{"compound": "ordered Hf₀.₅Zr₀.₅O₂", "space_group": "No. 4", "system": "Li_Zr, ordered phase of the alloy", "method": "DD-RSH-CAM", "shortest Li–O bond length, q = -3 [Å]": 2.02, "magnitude of the Li displacement from its lattice site for defect charge -3 [Å]": 0.32}